DFT results

According to r2SCAN+SOC, the point defect Ge_Al in PdNi4AlP (space group P4/mmm) (1 in 4) has a substitutional energy of 1.31 eV. According to optB86b-vdW, the point defect Zn_Al in ordered Ga0.75Al0.25P0.75As0.25 (space group Pmm2) (1 in 4) (remark: doubtful: it includes the strain energy of another functional's geometry) has a substitutional energy of 1.32 eV. According to PBEsol, the point defect Sr_La in CaLa2CoO6 (space group R-3) (1 in 8) has a substitutional energy of 2.57 eV. At the r2SCAN level, Cu substituting for Mg in wolframite-type MgWO4 (space group P2/c) (1 in 4) shows a substitutional energy of 5.34 eV. At the r2SCAN+rVV10 level, the point defect Pt_Sn in ilmenite-type calcium tin oxide (1 in 8) shows a substitutional energy of 3.91 eV. According to r2SCAN, the point defect P_O in Sr2CoO2Br2 (space group I4/mmm) (1 in 10) (remark: doubtful: it includes the strain energy of another functional's geometry) has a substitutional energy of 4.99 eV. According to PBEsol, the point defect Ba_Rb in RbAuTe (space group P63/mmc) (1 in 8) (remark: doubtful) has a substitutional energy of -0.76 eV. At the r2SCAN+rVV10 level, the point defect Fe_V (site 1 of 2) in V5RuGa2 (space group P-4m2) (1 in 20) shows a substitutional energy of 0.81 eV. According to PBEsol, the point defect Pt_Co in cobalt distannide (space group I4/mcm) (1 in 8) has a substitutional energy of -0.67 eV. According to HSE06, a vanadium-for-titanium substitution in Cs2TiP2 (space group Ibam) (1 in 6) has a substitutional energy of 0.90 eV. At the r2SCAN level, Zn substituting for Cu in CuHg2InS4 (space group Pmn21) (1 in 4) shows a substitutional energy of -0.26 eV. According to r2SCAN+SOC, the point defect Sb_Sn (site 2 of 2) in NbPd12Sn3 (space group P4/mmm) (1 in 6) (remark: doubtful: it includes the strain energy of another functional's geometry) has a substitutional energy of 0.63 eV. At the r2SCAN level, the point defect Lu_Sc in Sc3C2 (space group R-3c) (1 in 18) shows a substitutional energy of 0.24 eV. According to SevenNet-l3i5 (machine-learned potential), the point defect Ta_V in 2H-vanadium disulfide (1 in 8) (remark: doubtful: it includes the strain energy of another functional's geometry) has a substitutional energy of -0.36 eV. According to PBEsol, the point defect Sr_Y (6-fold site) in X2-YSO (space group C2/c) (1 in 8) has a substitutional energy of 4.32 eV. At the LDA level, In substituting for Ge (next to 4 Cu and 4 V) in ZrVCu2Ge4 (space group P4mm) (1 in 16) (remark: doubtful: it includes the strain energy of another functional's geometry) shows a substitutional energy of 0.61 eV.